Formula & Space group & Functional & Result \\
\hline
Ag2SrAs2O7 & #1 & r²SCAN & density 5.46 g/cm3; cohesion energy 4.20 eV/atom \\
ThFeCH & #131 & r²SCAN & density 9.52 g/cm3; E_hull (compound itself excluded from the hull) 61 meV atom⁻¹; cohesion energy 5.49 eV/atom; density of states at the Fermi level 0.14 per eV per atom \\
TiSbTe4 & P-3 & r2SCAN+rVV10 & density 6.02 g/cm3; E_hull (compound itself excluded from the hull) 26 meV atom⁻¹; cohesion energy 3.40 eV/atom; density of states at the Fermi level 0.22 per eV per atom \\
Fe2SnGe & P3m1 & r²SCAN & density 6.59 g/cm3; E_hull (compound itself excluded from the hull) 66 meV atom⁻¹; cohesion energy 4.10 eV/atom; density of states at the Fermi level 0.38 per eV per atom \\